{"compound": "insertion channel of the gas-phase SiCl2 + Zn(CH3)2 reaction leading to Zn(SiCl2CH3)(CH3)", "method": "ωB97M-V//ωB97X-D3(BJ)", "reaction enthalpy at 298 K [kJ/mol]": -177.0, "Gibbs energy of reaction at 100 °C and 1 bar [kJ/mol]": -120.6, "Gibbs energy of reaction at 200 °C and 1 bar [kJ/mol]": -104.9, "Gibbs energy of reaction at 300 °C and 1 bar [kJ/mol]": -89.3, "Gibbs energy of reaction at 400 °C and 1 bar [kJ/mol]": -73.7}
{"compound": "insertion channel of the gas-phase SiH2 + SiH4 reaction leading to Si2H6", "method": "r2SCAN-D4//ωB97X-D3(BJ)", "reaction enthalpy at 298 K [kJ/mol]": -250.8}
{"compound": "the gas-phase reaction BiH2(NHtBu) → BiH + tBuNH2", "method": "PBE0-D3(BJ)", "remark": "not checked against measurements; spin-orbit coupling is treated only roughly", "reaction enthalpy at 298 K [kJ/mol]": -22.2, "reaction entropy at 298 K and 1 bar [J/(mol K)]": 138}
{"compound": "gas-phase reaction Al(CH3CH(CH2)CH3)2Cp → Al(CH3CH(CH2)CH3)Cp + CH3CH(CH2)CH3", "method": "r2SCAN-D4//PBE0-D3(BJ)", "remark": "not checked against measurements", "reaction enthalpy at 298 K [kJ/mol]": 279.2}
{"compound": "oxidative addition PtCl2(CO)2(g) + N2H4(g) → Pt(NH2)2Cl2(CO)2(g)", "method": "PBE0-D3(BJ)//ωB97X-D3(BJ)", "remark": "the same calculation in ωB97M-V missed its lab check on transition metals' reaction enthalpies", "reaction enthalpy at 298 K [kJ/mol]": 80.4}
{"compound": "gas-phase reaction Mg(EtCp)2 + H2O → Mg(EtCp)(OH) + EtCpH", "method": "ωB97M-V//PBE0-D3(BJ)", "remark": "not checked against measurements", "reaction enthalpy at 298 K [kJ/mol]": 37.0, "Gibbs energy of reaction at 298 K and 1 bar [kJ/mol]": 18, "Gibbs energy of reaction at 500 K and 1 bar [kJ/mol]": 5, "Gibbs energy of reaction at 700 K and 1 bar [kJ/mol]": -8}
{"compound": "oxidative addition Co(CO)3(g) + Si2H6(g) → Co(SiH3)2(CO)3(g)", "method": "PW6B95-D3(BJ)//ωB97X-D3(BJ)", "remark": "the same calculation in ωB97M-V missed its lab check on transition metals' reaction enthalpies; the bond is only partly broken in the product", "reaction enthalpy at 298 K [kJ/mol]": -64.5}
{"compound": "gas-phase reaction Ti(NHtBu)(NMe2)3 → Ti(NH2)(NMe2)3 + Me2C=CH2", "method": "ωB97M-V//PBE0-D3(BJ)", "remark": "not checked against measurements", "reaction enthalpy at 298 K [kJ/mol]": 69.4, "Gibbs energy of reaction at 298 K and 1 bar [kJ/mol]": 9, "Gibbs energy of reaction at 500 K and 1 bar [kJ/mol]": -33, "Gibbs energy of reaction at 700 K and 1 bar [kJ/mol]": -76}
{"compound": "gas-phase abstraction reaction of MoOCl3 with SiH3 to give MoOCl2 and SiH3Cl", "method": "PW6B95-D3(BJ)//ωB97X-D3(BJ)", "remark": "the same calculation in ωB97M-V missed its lab check on transition metals' reaction enthalpies", "reaction enthalpy at 298 K [kJ/mol]": -126.9}
{"compound": "the gas-phase reaction Co(CO)4 → Co(CO)3 + CO", "method": "PBE0-D3(BJ)", "remark": "the same calculation in ωB97M-V missed its lab check", "reaction enthalpy at 298 K [kJ/mol]": 124.0, "reaction entropy at 298 K and 1 bar [J/(mol K)]": 149}
{"compound": "gas-phase reaction Ti(C5Me5)(OMe)3 + H2 → Ti(C5Me5)H(OMe)2 + MeOH", "method": "r2SCAN-D4//PBE0-D3(BJ)", "remark": "not checked against measurements", "reaction enthalpy at 298 K [kJ/mol]": 133.4}
{"compound": "gas-phase oxidative addition of CH3OH to Ru(tmm)(CO)2 to give RuH(CH3O)(tmm)(CO)2", "system": "tmm: trimethylenemethane", "method": "PBE0-D3(BJ)//ωB97X-D3(BJ)", "remark": "the same calculation in ωB97M-V missed its lab check on transition metals' reaction enthalpies; a species has a lower, rearranged form", "reaction enthalpy at 298 K [kJ/mol]": 70.5}